Computed values

| Crystal | Space group | Case | Theory | Result |
|---|---|---|---|---|
| UPdSb2 | P4/nmm | - | DFT (r2SCAN) | average DOS within approximately ±0.4 eV of the Fermi level 1.082 states/eV per atom; maximum local spin moment 2.194 Bohr magnetons |
| Zr₃Ti₂Pt₃ | P6₃/mcm | neutral titanium self-interstitial, 32-atom cell | DFT (r2SCAN) | average DOS within approximately ±0.4 eV of the Fermi level 0.965 states/eV per atom |
| La₃YNi₈ | Cm | neutral lanthanum-site vacancy (next to 1 La, 12 Ni and 3 Y), 36-atom cell | DFT (LDA) | average DOS within approximately ±0.4 eV of the Fermi level 0.726 states/eV per atom |
| Mg2Ge | P4/nmm | - | hybrid DFT (HSE06) | average DOS within approximately ±0.4 eV of the Fermi level 0.218 states/eV per atom |
| CoNi₃Al₄ | Cmmm | zinc incorporated on the aluminum sublattice, 6.25% Zn | DFT-PBEsol | average DOS within approximately ±0.4 eV of the Fermi level 0.522 states/eV per atom; spin polarization near the Fermi level -0.33 %; maximum local spin moment 0.283 Bohr magnetons |
| Ca2Cu7Al3 | P2/m | - | vdW-DF-cx | average DOS within approximately ±0.4 eV of the Fermi level 0.437 states/eV per atom |
| TaMoS3Te | Pm | - | vdW-DF3-opt2 | average DOS within approximately ±0.4 eV of the Fermi level 0.367 states/eV per atom |
| HfRhSi | Pnma | neutral Hf vacancy, 24-atom cell | DFT (r2SCAN) | average DOS within approximately ±0.4 eV of the Fermi level 0.554 states/eV per atom |
| 1T-TaS₂ | P3̄m1 | chromium incorporated on the tantalum sublattice, 25% Cr | r2SCAN+rVV10 | average DOS within approximately ±0.4 eV of the Fermi level 0.311 states/eV per atom; spin polarization near the Fermi level -6.03 %; net spin magnetisation per cell 2.544 Bohr magnetons; maximum local spin moment 2.680 Bohr magnetons |
| Zr₂Cu₂P₃ | P1̄ | oxygen incorporated on the phosphorus sublattice (next to 4 Cu and 3 Zr), 1 in 12 | DFT (r2SCAN) | average DOS within approximately ±0.4 eV of the Fermi level 0.349 states/eV per atom |
| Nb₂CuC MAX phase | - | neutral niobium-site vacancy, 32-atom cell | optB86b-vdW | average DOS within approximately ±0.4 eV of the Fermi level 0.672 states/eV per atom |
| CaZn₄Al₂ | I4/mmm | cadmium incorporated on the aluminum sublattice, 1 in 8 | DFT (r2SCAN) | average DOS within approximately ±0.4 eV of the Fermi level 0.342 states/eV per atom |